{"compound": "Zr4AgZn", "space_group": "P4/mmm", "system": "neutral Zr vacancy (13-fold site), 24-atom cell", "method": "BEEF-vdW", "density of electronic states g(E) within roughly 0.4 eV on either side of the Fermi level [states/eV per atom]": 0.842}
{"compound": "Zr₃TiTe₈", "space_group": "R3̄m, rhombohedral", "method": "r2SCAN+D3(BJ)", "remark": "doubtful", "density of electronic states g(E) within roughly 0.4 eV on either side of the Fermi level [states/eV per atom]": 0.293}
{"compound": "6R-tantalum diselenide", "system": "Hf_Ta defect (site 2 of 2), 12.5% Hf substitution", "method": "optB88-vdW", "remark": "doubtful: the cells may differ in a second way, such as a distortion that only some of them made, so their differences needn't come from the stated change", "density of electronic states g(E) within roughly 0.4 eV on either side of the Fermi level [states/eV per atom]": 0.516}
{"compound": "Hf₅NbRu₆", "space_group": "Immm, orthorhombic", "method": "DFT (LDA)", "density of electronic states g(E) within roughly 0.4 eV on either side of the Fermi level [states/eV per atom]": 0.579}
{"compound": "VSnSe₄", "space_group": "P2/m, monoclinic", "method": "r2SCAN+rVV10", "density of electronic states g(E) within roughly 0.4 eV on either side of the Fermi level [states/eV per atom]": 0.522, "spin polarization around the Fermi energy [%]": 58.38, "largest single-site spin moment (m_max) [μ_B]": 1.469}
{"compound": "Y₅Sb₃", "space_group": "P6₃/mcm, hexagonal", "system": "Lu_Y defect (15-fold site), 1 of 20 replaced", "method": "hybrid DFT (HSE06)", "density of electronic states g(E) within roughly 0.4 eV on either side of the Fermi level [states/eV per atom]": 0.609}
{"compound": "orthorhombic tungsten monoboride", "system": "Mo_W defect, 1 of 14 replaced", "method": "BLYP", "density of electronic states g(E) within roughly 0.4 eV on either side of the Fermi level [states/eV per atom]": 0.389}
{"compound": "IrRh₂Al₃", "space_group": "P4/mmm, tetragonal", "system": "Ir_Al (q = 0) defect (next to 8 Rh), calculated in a cell of 24 atoms", "method": "DFT (r2SCAN)", "density of electronic states g(E) within roughly 0.4 eV on either side of the Fermi level [states/eV per atom]": 0.389}
{"compound": "Cu₂ZnO₄", "space_group": "R3m, rhombohedral", "system": "V_O (q = 0) defect (site 2 of 4), calculated in a cell of 28 atoms", "method": "DFT (LDA)", "density of electronic states g(E) within roughly 0.4 eV on either side of the Fermi level [states/eV per atom]": 0.612}
{"compound": "TiPdNiSn", "space_group": "F4̄3m, cubic", "method": "MS-PBEl", "density of electronic states g(E) within roughly 0.4 eV on either side of the Fermi level [states/eV per atom]": 0.594}
{"compound": "Sr2PdCuAs2", "space_group": "P-6m2", "method": "DFT (r2SCAN)", "remark": "doubtful", "density of electronic states g(E) within roughly 0.4 eV on either side of the Fermi level [states/eV per atom]": 0.262}
{"compound": "D024 TiPd3", "space_group": "P63/mmc", "system": "Au substituting for Ti (site 2 of 2), 1 in 12", "method": "DFT-PBEsol", "density of electronic states g(E) within roughly 0.4 eV on either side of the Fermi level [states/eV per atom]": 0.441}
{"compound": "TaIr₃Al₂", "space_group": "P4/mmm, tetragonal", "method": "MS-B86bl", "density of electronic states g(E) within roughly 0.4 eV on either side of the Fermi level [states/eV per atom]": 0.296}
{"compound": "Ir₂Ni", "space_group": "Pnma, orthorhombic", "system": "V_Ir (q = 0) defect (site 1 of 2), calculated in a cell of 24 atoms", "method": "hybrid DFT (HSE06)", "density of electronic states g(E) within roughly 0.4 eV on either side of the Fermi level [states/eV per atom]": 0.877}
{"compound": "Ti₃Sn", "space_group": "Pm3̄m, cubic", "system": "Rh_Ti defect, 1 of 24 replaced", "method": "DFT (r2SCAN)", "density of electronic states g(E) within roughly 0.4 eV on either side of the Fermi level [states/eV per atom]": 1.321}
{"compound": "Ca3Pd9B2Sn", "space_group": "P-3m1", "method": "WC", "density of electronic states g(E) within roughly 0.4 eV on either side of the Fermi level [states/eV per atom]": 0.333}
{"compound": "L12 TiPt₃", "space_group": "Pm3̄m, cubic", "system": "Cd_Ti defect, 1 of 8 replaced", "method": "OFR2", "remark": "doubtful", "density of electronic states g(E) within roughly 0.4 eV on either side of the Fermi level [states/eV per atom]": 0.429}
{"compound": "Pt₂Te", "space_group": "P6₃/mmc, hexagonal", "system": "I_Te defect, 1 of 8 replaced", "method": "hybrid DFT (HSE06)", "density of electronic states g(E) within roughly 0.4 eV on either side of the Fermi level [states/eV per atom]": 0.382}
{"compound": "Ba₂Ag₃In₆", "space_group": "P31m, trigonal", "system": "V_In (q = 0) defect (4-fold site), calculated in a cell of 33 atoms", "method": "DFT (r2SCAN)", "density of electronic states g(E) within roughly 0.4 eV on either side of the Fermi level [states/eV per atom]": 0.496}
{"compound": "RuPtNi₃Al₅", "space_group": "P4mm, tetragonal", "system": "Zn_Al defect (site 2 of 5), 1 of 20 replaced", "method": "r2SCAN+rVV10", "density of electronic states g(E) within roughly 0.4 eV on either side of the Fermi level [states/eV per atom]": 0.405}
{"compound": "Hf2Zr4TiN7", "space_group": "Cm", "system": "neutral N vacancy (site 6 of 7), 42-atom cell", "method": "BEEF-vdW", "density of electronic states g(E) within roughly 0.4 eV on either side of the Fermi level [states/eV per atom]": 0.364}
{"compound": "Hf₅Sn₃", "space_group": "P6₃/mcm, hexagonal", "method": "optB88-vdW", "density of electronic states g(E) within roughly 0.4 eV on either side of the Fermi level [states/eV per atom]": 0.605}
{"compound": "Pt₄AuSn", "space_group": "P2₁/m, monoclinic", "system": "Ag_Pt defect (next to 1 Au, 10 Pt and 1 Sn), 1 of 16 replaced", "method": "r2SCAN+SOC", "density of electronic states g(E) within roughly 0.4 eV on either side of the Fermi level [states/eV per atom]": 0.454}
{"compound": "CoAl₂", "space_group": "P4/mmm, tetragonal", "method": "TM", "density of electronic states g(E) within roughly 0.4 eV on either side of the Fermi level [states/eV per atom]": 0.446}